Simulation summary

At the HSE06 level, a Cl atom occupying a Se lattice site (Cl_Se) in tetragonal Cd4SSeTe2 (space group I-42m, No. 121) (on 1 of 4 sublattice sites) shows a theoretical largest eigenvalue gap in the neighborhood of the Fermi level of 1.258 eV and a theoretical gap between the highest occupied and lowest unoccupied levels of 0.000 eV.
According to BLYP, cubic Sr6ZrO8 (space group Fm-3m, No. 225) has a theoretical largest eigenvalue gap in the neighborhood of the Fermi level of 3.798 eV and a theoretical gap between the highest occupied and lowest unoccupied levels of 3.798 eV.
Experiment gives undoped CsAgTeS3 (β-KAgTeS3 type) a band gap of 2.4 eV. At the DD-RSH-CAM level, a Cd atom occupying an Ag lattice site (Cd_Ag) in monoclinic CsAgTeS3 (space group P21/c, No. 14) (on 1 of 4 sublattice sites) (remark: doubtful) shows a theoretical largest eigenvalue gap in the neighborhood of the Fermi level of 1.917 eV and a total spin moment ms of the cell of 1 Bohr magnetons.
According to LC-ωPBE, a neutral missing S atom (v_S) in monoclinic MnIn2S2Se2 (space group C2, No. 5) (35 atoms/cell) has a theoretical largest eigenvalue gap in the neighborhood of the Fermi level of 6.886 eV, a theoretical gap between the highest occupied and lowest unoccupied levels of 6.886 eV, a total spin moment ms of the cell of 25 Bohr magnetons and a largest single-site spin moment (m_max) of 4.486 Bohr magnetons.